Relaxed structures from a DFT study of interstitial Na at the Si core of the Frank partial of vacancy type in SiC (P63mc)

They can include metastable forms and reference structures, such as a clean host or a free molecule. Learned potentials proposed many of the starting structures, and made any amorphous part.

The defect in the dipole's cell (C360NaSi360, charge +3), relaxed in r2SCAN:
721
Lattice="15.9459 -19.0004 0.0069 16.0182 19.0004 0.1043 0 0 12.3107" pbc="T T T"
C 15.934 -9.074 0.031
Si 19.469 -8.435 0.049
C 14.192 -6.49 0.05
C 21.251 -8.992 0.053
C 19.478 -6.542 0.072
Si 15.975 -5.932 0.067
Si 21.225 -5.864 0.071
C 16.025 -4.061 0.103
C 21.255 -3.987 0.098
C 10.707 -3.708 0.066
Si 17.781 -3.441 0.107
Si 12.544 -3.336 0.102
C 17.862 -1.566 0.143
Si 21.261 -0.925 0.102
C 8.99 2.866 0.119
C 19.482 3.422 0.145
Si 21.239 3.983 0.13
Si 16.025 4.058 0.148
C 10.689 5.607 0.115
Si 7.12 5.745 0.066
C 21.277 5.839 0.104
C 16.01 5.931 0.12
Si 12.457 6.372 0.117
Si 17.768 6.572 0.111
C 7.127 7.656 0.065
C 12.467 8.255 0.096
C 17.769 8.463 0.089
Si 10.659 8.671 0.086
Si 15.993 9.076 0.089
C 10.659 10.565 0.066
C 12.688 -1.511 0.183
Si 10.977 -0.869 0.233
Si 16.117 -0.935 0.156
C 16.117 0.93 0.186
C 21.177 0.9 0.222
Si 14.379 1.551 0.203
Si 19.467 1.558 0.185
C 14.291 3.411 0.159
Si 10.733 3.745 0.152
C 11.042 0.919 0.292
Si 9.222 1.025 0.397
Si 6.363 0.23 1.222
C 4.5 -0.356 1.345
C 7.998 -3.318 1.406
C 2.634 -2.902 1.445
Si 4.467 -2.305 1.418
Si 0.817 0.33 1.425
C 25.308 0.458 1.39
Si 27.292 0.596 1.448
C 16.795 -16.749 1.47
C 18.624 -14.197 1.52
C 13.24 -14.034 1.501
Si 15.044 -13.481 1.514
Si 20.412 -13.517 1.548
C 15.043 -11.568 1.543
C 9.729 -11.105 1.518
Si 13.287 -10.821 1.536
C 7.945 -8.39 1.501
Si 11.512 -8.147 1.538
C 6.165 -5.676 1.476
Si 7.971 -5.223 1.462
C 30.913 -0.303 1.539
C 6.354 2.287 1.479
Si 2.68 2.882 1.469
C 20.403 -11.585 1.575
Si 18.609 -10.995 1.562
C 18.598 -9.093 1.581
C 13.264 -8.933 1.555
C 23.92 -8.746 1.603
Si 16.827 -8.457 1.577
Si 22.111 -8.312 1.597
C 16.841 -6.567 1.603
C 22.11 -6.43 1.611
C 11.517 -6.267 1.556
Si 18.601 -5.939 1.613
Si 13.335 -5.832 1.591
Si 23.845 -5.74 1.604
C 18.64 -4.064 1.641
C 13.394 -3.984 1.636
C 23.847 -3.869 1.601
Si 15.174 -3.419 1.647
Si 20.379 -3.407 1.641
Si 25.572 -3.351 1.566
Si 9.816 -3.01 1.608
C 29.135 -2.941 1.56
Si 23.675 -0.523 1.552
C 27.386 2.538 1.559
Si 29.223 3.045 1.575
Si 8.041 3.307 1.632
Si 23.872 3.794 1.56
C 8.031 5.221 1.618
C 23.93 5.63 1.591
Si 25.751 6.005 1.596
Si 9.777 6.094 1.646
Si 20.413 6.505 1.639
C 9.795 7.983 1.629
Si 7.979 8.366 1.607
C 15.124 8.423 1.633
C 20.42 8.385 1.62
Si 23.993 8.725 1.608
Si 13.331 8.933 1.631
Si 18.657 9.076 1.623
C 13.321 10.841 1.609
C 18.644 10.974 1.606
Si 11.514 11.271 1.604
Si 22.203 11.416 1.601
Si 16.863 11.63 1.604
C 11.494 13.21 1.594
C 16.845 13.555 1.584
Si 13.24 14.073 1.58
Si 18.647 14.173 1.577
Si 15.011 16.758 1.553
C 15.271 -1.554 1.694
C 20.475 -1.543 1.679
Si 13.542 -0.915 1.721
Si 18.703 -0.937 1.689
C 18.682 0.927 1.74
Si 16.94 1.564 1.727
C 11.679 3.323 1.704
C 22.107 3.304 1.665
C 16.892 3.439 1.69
Si 13.407 3.99 1.694
Si 18.632 4.059 1.683
C 13.372 5.843 1.661
C 18.641 5.93 1.654
Si 15.125 6.535 1.655
C 9.948 -1.179 1.8
C 13.565 0.927 1.753
Si 11.824 1.507 1.806
Si 22.056 1.454 1.762
C 8.764 -0.068 2.045
C 7.284 -0.56 2.612
Si 7.184 -2.51 2.901
Na 25.955 -1.116 2.905
Si 3.582 0.308 2.917
C 14.059 -16.683 3.008
Si 15.898 -16.088 3.015
C 15.922 -14.168 3.048
Si 12.391 -13.296 3.046
Si 8.846 -7.848 3.039
C 8.831 -5.951 3.018
Si 5.317 -4.947 3.007
C 5.349 -3.004 2.968
C 1.731 -0.323 2.955
Si 24.705 1.31 2.958
C 3.595 2.239 3
Si 5.413 2.909 3.027
Si 17.723 -13.552 3.063
C 17.72 -11.634 3.094
C 12.38 -11.39 3.07
Si 15.945 -10.966 3.087
Si 21.264 -10.887 3.122
Si 10.636 -10.567 3.06
C 15.935 -9.073 3.108
C 21.251 -8.993 3.131
C 10.599 -8.681 3.07
Si 14.176 -8.366 3.101
Si 19.469 -8.435 3.127
Si 24.79 -8.06 3.146
C 14.193 -6.489 3.127
C 19.479 -6.543 3.149
C 24.785 -6.173 3.144
Si 15.975 -5.931 3.145
Si 10.659 -5.571 3.094
C 10.707 -3.708 3.143
Si 22.987 -3.303 3.149
C 26.481 -3.324 3.138
Si 28.272 -2.371 3.112
C 23.15 -1.409 3.14
C 28.114 -0.24 3.056
Si 30.017 0.372 3.081
C 24.675 3.092 3.104
Si 26.583 3.338 3.118
C 5.387 4.874 3.08
C 26.595 5.238 3.137
Si 7.12 5.745 3.144
Si 23.073 6.329 3.14
C 7.127 7.656 3.144
C 23.078 8.198 3.145
C 10.659 10.565 3.147
C 21.305 10.844 3.142
C 15.977 10.98 3.147
Si 14.182 11.543 3.145
Si 19.541 11.586 3.141
C 14.151 13.491 3.126
C 19.53 13.506 3.12
Si 15.943 14.185 3.12
C 15.914 16.117 3.1
Si 17.747 16.752 3.086
Si 21.226 -5.866 3.157
Si 26.516 -5.353 3.156
C 16.025 -4.061 3.18
C 21.26 -3.989 3.169
Si 17.782 -3.44 3.186
Si 12.544 -3.336 3.179
C 17.863 -1.566 3.225
Si 16.118 -0.936 3.235
Si 21.306 -0.922 3.245
C 8.99 2.866 3.196
C 14.292 3.411 3.237
C 19.495 3.418 3.222
Si 10.733 3.745 3.23
Si 21.251 3.973 3.212
Si 16.027 4.058 3.226
C 10.689 5.607 3.193
C 21.282 5.831 3.173
C 16.011 5.93 3.198
Si 12.457 6.372 3.195
Si 17.769 6.571 3.189
C 12.467 8.255 3.174
C 17.77 8.462 3.166
Si 10.659 8.671 3.166
Si 21.322 8.956 3.154
Si 15.994 9.075 3.167
C 12.688 -1.511 3.261
Si 10.977 -0.869 3.31
C 16.119 0.929 3.266
C 21.289 0.911 3.347
Si 14.381 1.551 3.282
Si 19.526 1.555 3.284
C 11.042 0.919 3.369
Si 9.222 1.025 3.475
Si 6.363 0.23 4.3
C 4.499 -0.356 4.423
C 16.795 -16.75 4.549
Si 7.97 -5.224 4.539
C 7.998 -3.318 4.484
C 2.634 -2.902 4.524
Si 4.466 -2.305 4.496
Si 0.816 0.329 4.506
C 25.326 0.447 4.503
Si 2.679 2.881 4.548
C 18.624 -14.198 4.598
C 13.24 -14.034 4.579
Si 15.044 -13.481 4.591
Si 20.412 -13.517 4.626
C 15.043 -11.568 4.62
C 9.731 -11.101 4.596
Si 18.609 -10.996 4.64
Si 13.287 -10.821 4.615
C 13.264 -8.933 4.631
C 7.945 -8.389 4.578
Si 11.512 -8.147 4.615
C 11.517 -6.267 4.633
C 6.165 -5.676 4.554
C 30.914 -0.304 4.623
Si 27.286 0.574 4.626
C 6.354 2.287 4.557
Si 15.007 16.757 4.642
C 20.403 -11.586 4.653
C 18.597 -9.094 4.659
C 23.921 -8.746 4.683
Si 16.827 -8.458 4.655
Si 22.112 -8.312 4.676
C 16.841 -6.568 4.68
C 22.111 -6.437 4.69
Si 18.601 -5.941 4.692
Si 13.335 -5.833 4.668
Si 23.849 -5.723 4.692
C 18.642 -4.066 4.717
C 13.394 -3.984 4.714
C 23.826 -3.89 4.687
Si 15.174 -3.42 4.725
Si 20.383 -3.412 4.722
Si 9.816 -3.011 4.686
Si 25.464 -3.012 4.727
C 29.134 -2.945 4.664
Si 24.161 -1.091 4.71
C 27.386 2.533 4.651
Si 29.22 3.043 4.66
Si 8.041 3.308 4.71
Si 23.865 3.815 4.684
C 8.031 5.221 4.696
C 23.934 5.646 4.67
C 13.372 5.843 4.738
C 18.643 5.929 4.729
Si 25.754 6.01 4.687
Si 9.777 6.094 4.724
Si 15.125 6.535 4.733
Si 20.415 6.503 4.714
C 9.796 7.983 4.707
Si 7.98 8.368 4.686
C 15.124 8.423 4.71
C 20.421 8.384 4.695
Si 23.994 8.726 4.686
Si 13.331 8.934 4.709
Si 18.657 9.075 4.7
C 13.321 10.842 4.688
C 18.644 10.974 4.683
Si 11.515 11.279 4.688
Si 22.203 11.416 4.679
Si 16.863 11.63 4.682
C 11.501 13.216 4.68
C 16.844 13.555 4.663
Si 13.238 14.072 4.669
Si 18.646 14.173 4.655
C 15.271 -1.555 4.771
C 20.474 -1.55 4.769
Si 13.541 -0.916 4.798
Si 18.707 -0.939 4.769
C 13.565 0.926 4.83
C 18.698 0.925 4.814
Si 16.951 1.563 4.8
C 11.679 3.323 4.781
C 22.094 3.35 4.762
C 16.897 3.438 4.766
Si 13.408 3.99 4.771
Si 18.638 4.057 4.761
C 9.947 -1.179 4.878
Si 11.824 1.507 4.883
Si 22.167 1.512 4.936
C 8.763 -0.069 5.123
C 7.283 -0.56 5.69
C 5.348 -3.004 6.046
Si 7.184 -2.51 5.978
C 1.73 -0.324 6.035
Si 3.581 0.307 5.996
Si 24.495 1.285 5.963
C 14.055 -16.689 6.087
Si 15.893 -16.091 6.094
C 15.92 -14.17 6.125
Si 17.721 -13.553 6.141
Si 12.39 -13.291 6.125
C 12.384 -11.385 6.149
Si 10.639 -10.565 6.139
C 10.599 -8.679 6.148
Si 8.846 -7.848 6.117
C 8.831 -5.951 6.096
Si 5.316 -4.947 6.085
C 28.098 -0.265 6.145
C 3.594 2.239 6.078
Si 5.412 2.909 6.105
C 17.719 -11.635 6.171
Si 15.945 -10.968 6.165
Si 21.264 -10.887 6.201
C 15.934 -9.074 6.186
C 21.251 -8.995 6.209
Si 14.176 -8.367 6.178
Si 19.468 -8.438 6.205
Si 24.796 -8.047 6.224
C 14.192 -6.49 6.204
C 19.476 -6.548 6.227
C 24.797 -6.166 6.222
Si 15.975 -5.932 6.222
Si 21.224 -5.874 6.235
Si 10.659 -5.571 6.172
Si 26.52 -5.281 6.23
C 10.707 -3.708 6.221
Si 22.968 -3.33 6.238
C 26.497 -3.34 6.22
Si 28.175 -2.333 6.192
C 23.131 -1.427 6.233
Si 30.001 0.364 6.166
C 24.705 3.096 6.182
Si 26.556 3.34 6.205
C 5.387 4.873 6.158
C 26.605 5.249 6.216
Si 7.12 5.745 6.222
Si 23.072 6.337 6.221
C 7.127 7.656 6.222
C 23.078 8.204 6.224
C 17.77 8.462 6.243
Si 10.66 8.675 6.244
Si 21.321 8.957 6.231
Si 15.994 9.076 6.245
C 10.662 10.565 6.225
C 21.304 10.845 6.22
C 15.977 10.98 6.225
Si 14.181 11.545 6.225
Si 19.541 11.586 6.218
C 14.152 13.491 6.208
C 19.53 13.506 6.198
Si 15.94 14.185 6.2
C 15.913 16.117 6.181
Si 17.744 16.752 6.166
C 16.025 -4.061 6.257
C 21.242 -4.003 6.253
Si 17.783 -3.441 6.263
Si 12.543 -3.337 6.256
C 17.862 -1.567 6.301
C 12.686 -1.512 6.337
Si 16.118 -0.936 6.311
Si 21.329 -0.914 6.314
C 16.123 0.929 6.339
C 8.99 2.866 6.274
C 14.293 3.411 6.314
C 19.492 3.42 6.303
Si 10.733 3.745 6.308
Si 21.242 3.992 6.297
Si 16.029 4.057 6.303
C 10.689 5.607 6.271
C 21.278 5.847 6.257
C 16.011 5.93 6.274
Si 12.457 6.373 6.273
Si 17.77 6.571 6.266
C 12.468 8.255 6.252
Si 10.976 -0.87 6.387
C 11.04 0.919 6.446
C 21.277 0.914 6.436
Si 14.383 1.551 6.357
Si 19.531 1.554 6.364
Si 9.221 1.025 6.552
Si 6.363 0.23 7.378
C 4.5 -0.357 7.501
C 25.271 0.452 7.526
C 16.793 -16.751 7.627
C 6.165 -5.676 7.631
Si 7.97 -5.224 7.617
C 7.998 -3.318 7.561
C 2.634 -2.902 7.602
Si 4.466 -2.305 7.574
Si 0.81 0.328 7.584
C 6.354 2.286 7.635
Si 2.677 2.881 7.625
C 18.623 -14.198 7.676
C 13.238 -14.038 7.657
Si 15.04 -13.485 7.669
Si 20.411 -13.518 7.704
C 15.043 -11.57 7.698
C 20.402 -11.586 7.73
C 9.732 -11.098 7.674
Si 18.608 -10.997 7.718
Si 13.288 -10.82 7.692
C 18.597 -9.096 7.737
C 13.264 -8.931 7.71
Si 16.826 -8.458 7.732
C 7.945 -8.387 7.656
Si 11.512 -8.146 7.693
C 11.517 -6.266 7.711
Si 13.335 -5.833 7.745
C 29.114 -2.931 7.73
Si 24.225 -1.104 7.728
C 30.909 -0.305 7.702
Si 27.206 0.538 7.655
C 27.374 2.521 7.723
Si 29.202 3.033 7.735
Si 23.875 3.811 7.742
C 23.935 5.648 7.746
C 16.844 13.555 7.741
Si 13.225 14.085 7.743
Si 18.646 14.173 7.733
Si 14.988 16.757 7.716
C 23.924 -8.744 7.76
Si 22.114 -8.311 7.753
C 16.839 -6.569 7.758
C 22.115 -6.438 7.768
Si 18.6 -5.942 7.769
Si 23.857 -5.717 7.764
C 18.638 -4.067 7.796
C 13.393 -3.984 7.791
C 23.841 -3.892 7.765
Si 15.173 -3.42 7.801
Si 20.378 -3.411 7.799
Si 9.816 -3.011 7.763
Si 25.492 -2.978 7.761
C 15.267 -1.556 7.845
C 20.475 -1.548 7.835
Si 18.71 -0.939 7.842
Si 8.041 3.308 7.787
C 16.894 3.438 7.845
C 22.094 3.358 7.837
Si 13.407 3.99 7.848
Si 18.635 4.058 7.838
C 8.031 5.221 7.774
C 13.372 5.843 7.815
C 18.641 5.931 7.808
Si 25.756 6.012 7.76
Si 9.777 6.095 7.801
Si 15.125 6.536 7.81
Si 20.412 6.511 7.794
C 9.796 7.983 7.784
Si 7.981 8.371 7.763
C 15.124 8.423 7.788
C 20.419 8.389 7.774
Si 23.995 8.728 7.764
Si 13.331 8.937 7.786
Si 18.656 9.078 7.778
C 13.32 10.842 7.766
C 18.643 10.975 7.761
Si 11.514 11.291 7.762
Si 22.203 11.416 7.757
Si 16.863 11.631 7.76
C 11.498 13.214 7.754
Si 13.539 -0.916 7.874
C 13.562 0.926 7.904
C 18.691 0.925 7.89
Si 16.947 1.563 7.877
C 11.678 3.323 7.858
C 9.948 -1.179 7.956
Si 11.823 1.507 7.959
Si 22.16 1.518 8.017
C 8.764 -0.069 8.201
C 7.284 -0.56 8.768
Si 24.478 1.284 8.994
C 5.349 -3.004 9.123
Si 7.184 -2.51 9.056
C 1.73 -0.324 9.111
Si 3.58 0.307 9.072
C 14.05 -16.69 9.163
Si 15.889 -16.093 9.17
C 15.919 -14.171 9.203
Si 17.72 -13.554 9.218
Si 12.388 -13.292 9.2
C 17.719 -11.636 9.249
C 12.385 -11.385 9.226
Si 15.944 -10.968 9.243
Si 10.639 -10.565 9.216
C 10.6 -8.678 9.226
Si 8.846 -7.847 9.196
C 8.831 -5.951 9.174
Si 10.659 -5.571 9.25
Si 5.317 -4.947 9.163
C 28.066 -0.268 9.207
Si 29.982 0.363 9.234
C 3.594 2.239 9.155
Si 5.412 2.909 9.182
C 5.387 4.873 9.235
Si 17.741 16.752 9.241
Si 21.264 -10.887 9.278
C 15.934 -9.075 9.264
C 21.251 -8.994 9.287
Si 14.176 -8.366 9.256
Si 19.469 -8.437 9.282
Si 24.795 -8.044 9.3
C 14.192 -6.49 9.282
C 19.477 -6.547 9.304
C 24.797 -6.162 9.304
Si 15.974 -5.932 9.3
Si 21.226 -5.872 9.306
Si 26.516 -5.269 9.29
C 16.023 -4.062 9.335
C 21.247 -4.002 9.327
C 10.707 -3.708 9.299
Si 17.779 -3.442 9.339
Si 12.544 -3.337 9.334
Si 22.975 -3.317 9.298
C 26.492 -3.333 9.293
Si 28.166 -2.326 9.262
C 23.143 -1.418 9.282
C 24.701 3.094 9.254
Si 26.551 3.334 9.269
C 26.605 5.247 9.292
C 10.69 5.607 9.348
Si 7.12 5.745 9.299
C 21.277 5.849 9.335
Si 23.073 6.335 9.295
Si 12.457 6.373 9.35
Si 17.768 6.573 9.343
C 7.127 7.656 9.298
C 23.078 8.203 9.302
C 12.467 8.255 9.329
C 17.769 8.464 9.321
Si 10.659 8.676 9.32
Si 21.322 8.958 9.31
Si 15.993 9.077 9.322
C 10.661 10.567 9.301
C 21.305 10.845 9.298
C 15.976 10.982 9.303
Si 14.18 11.549 9.299
Si 19.541 11.586 9.296
C 14.149 13.497 9.283
C 19.53 13.506 9.275
Si 15.938 14.187 9.276
C 15.909 16.118 9.255
C 17.852 -1.569 9.37
C 12.687 -1.511 9.416
Si 16.112 -0.936 9.384
Si 21.336 -0.917 9.371
C 16.111 0.929 9.411
Si 14.376 1.551 9.432
Si 19.517 1.554 9.437
C 8.99 2.866 9.352
C 14.29 3.411 9.391
C 19.49 3.421 9.381
Si 10.733 3.745 9.385
Si 21.241 3.995 9.367
Si 16.025 4.059 9.379
C 16.01 5.931 9.352
Si 10.977 -0.869 9.465
C 11.042 0.919 9.524
C 21.263 0.911 9.511
Si 9.222 1.025 9.63
Si 6.363 0.23 10.455
C 7.999 -3.318 10.639
C 4.5 -0.357 10.578
C 25.256 0.466 10.599
C 16.793 -16.75 10.702
C 13.238 -14.037 10.734
Si 15.04 -13.484 10.746
C 7.945 -8.388 10.734
C 6.165 -5.675 10.709
Si 7.971 -5.223 10.695
C 2.634 -2.902 10.677
Si 4.466 -2.305 10.651
Si 0.812 0.329 10.657
Si 27.199 0.546 10.711
C 6.354 2.286 10.712
Si 2.678 2.881 10.702
C 18.623 -14.198 10.753
Si 20.412 -13.518 10.781
C 15.043 -11.57 10.776
C 20.402 -11.586 10.808
C 9.731 -11.099 10.751
Si 18.609 -10.996 10.795
Si 13.288 -10.82 10.769
C 18.597 -9.095 10.815
C 13.265 -8.931 10.788
C 23.921 -8.746 10.835
Si 16.826 -8.458 10.81
Si 22.113 -8.309 10.83
Si 11.512 -8.146 10.772
C 16.839 -6.569 10.836
C 22.113 -6.433 10.845
C 11.517 -6.266 10.789
Si 18.599 -5.942 10.845
Si 13.335 -5.833 10.824
Si 23.85 -5.709 10.834
C 23.836 -3.875 10.847
Si 9.816 -3.01 10.841
Si 25.477 -2.964 10.81
C 29.115 -2.925 10.806
Si 24.214 -1.084 10.781
C 30.91 -0.303 10.771
C 27.373 2.523 10.797
Si 29.203 3.034 10.807
Si 23.877 3.808 10.806
C 23.934 5.644 10.823
Si 25.757 6.01 10.832
Si 7.98 8.368 10.838
Si 23.995 8.726 10.842
C 13.32 10.843 10.842
C 18.644 10.975 10.839
Si 11.514 11.282 10.834
Si 22.203 11.416 10.835
Si 16.863 11.631 10.837
C 11.501 13.223 10.823
C 16.845 13.555 10.817
Si 13.232 14.091 10.818
Si 18.647 14.173 10.81
Si 14.992 16.759 10.789
C 18.637 -4.069 10.874
C 13.393 -3.984 10.869
Si 15.173 -3.419 10.88
Si 20.377 -3.416 10.867
C 15.27 -1.554 10.925
C 20.45 -1.558 10.883
Si 18.691 -0.939 10.907
Si 16.928 1.564 10.947
Si 8.041 3.307 10.865
C 11.678 3.323 10.936
C 16.889 3.44 10.921
C 22.093 3.354 10.91
Si 13.407 3.99 10.926
Si 18.629 4.061 10.912
C 8.031 5.221 10.851
C 13.372 5.843 10.893
C 18.639 5.932 10.885
Si 9.777 6.094 10.878
Si 15.124 6.536 10.888
Si 20.412 6.508 10.872
C 9.796 7.983 10.861
C 15.124 8.424 10.866
C 20.419 8.387 10.854
Si 13.33 8.935 10.863
Si 18.656 9.077 10.856
C 9.948 -1.179 11.033
Si 13.541 -0.915 10.953
C 13.564 0.927 10.984
C 18.66 0.924 10.953
Si 11.824 1.507 11.038
Si 22.116 1.519 11.082
C 8.764 -0.068 11.278
C 7.284 -0.559 11.845
Si 7.184 -2.51 12.133
Si 3.581 0.308 12.149
Si 24.473 1.303 12.061
C 14.056 -16.686 12.238
Si 15.895 -16.09 12.246
Si 5.317 -4.947 12.24
C 5.349 -3.004 12.2
C 1.731 -0.323 12.187
C 3.595 2.239 12.232
C 15.92 -14.169 12.281
Si 17.722 -13.552 12.296
Si 12.39 -13.29 12.275
C 17.719 -11.635 12.327
C 12.384 -11.384 12.303
Si 15.945 -10.967 12.32
Si 10.638 -10.567 12.293
C 10.599 -8.68 12.304
Si 14.176 -8.367 12.334
Si 8.846 -7.848 12.273
C 8.831 -5.951 12.252
Si 10.659 -5.571 12.327
Si 28.199 -2.305 12.337
C 23.103 -1.388 12.342
C 28.091 -0.255 12.267
Si 30.006 0.371 12.303
Si 5.413 2.909 12.26
C 24.711 3.096 12.332
Si 26.557 3.344 12.333
C 5.387 4.873 12.313
C 15.915 16.118 12.328
Si 17.746 16.752 12.317
Si 21.263 -10.887 12.355
Si 24.79 -8.059 12.374
C 24.786 -6.173 12.376
Si 26.516 -5.35 12.358
Si 22.979 -3.288 12.375
C 26.487 -3.274 12.353
C 26.607 5.249 12.368
Si 23.072 6.329 12.372
C 23.077 8.198 12.379
Si 21.322 8.956 12.388
C 21.305 10.844 12.376
C 15.977 10.981 12.38
Si 14.181 11.545 12.375
Si 19.541 11.586 12.374
C 14.152 13.491 12.357
C 19.531 13.506 12.353
Si 15.943 14.186 12.352
